Formula, Space group, Theory, Result
Ti2CoPdCu2Al2, P-4m2, r2SCAN, number of electrons in occupied 3d states per Ti atom 3.0; centroid of the occupied Ti 3d PDOS (E_F = 0) -2.13 eV; number of electrons in occupied 3d states per Co atom 7.8; centroid of the occupied Co 3d PDOS (E_F = 0) -2.42 eV; number of electrons in occupied 4d states per Pd atom 9.3; centroid of the occupied Pd 4d PDOS (E_F = 0) -4.11 eV
RhIrGa2, Fm-3m, r2SCAN, number of electrons in occupied 4d states per Rh atom 8.4; centroid of the occupied Rh 4d PDOS (E_F = 0) -3.36 eV; number of electrons in occupied 5d states per Ir atom 8.1; centroid of the occupied Ir 5d PDOS (E_F = 0) -3.61 eV; number of electrons in occupied 4s states per Ga atom 1.0; centroid of the occupied Ga 4s PDOS (E_F = 0) -8.56 eV
La5As4S, Immm, r2SCAN+rVV10, number of electrons in occupied 5d states per La atom 1.9; number of electrons in occupied 4f states per La atom 0.2; centroid of the occupied La 4f PDOS (E_F = 0) -2.07 eV; number of electrons in occupied 4s states per As atom 1.5; centroid of the occupied As 4s PDOS (E_F = 0) -10.25 eV; number of electrons in occupied 4p states per As atom 3.8
AuIrSe2, R-3m, r2SCAN, number of electrons in occupied 5d states per Au atom 9.6; centroid of the occupied Au 5d PDOS (E_VBM = 0) -3.13 eV; number of electrons in occupied 5d states per Ir atom 7.7; centroid of the occupied Ir 5d PDOS (E_VBM = 0) -2.56 eV; number of electrons in occupied 4p states per Se atom 4.3; centroid of the occupied Se 4p PDOS (E_VBM = 0) -4.04 eV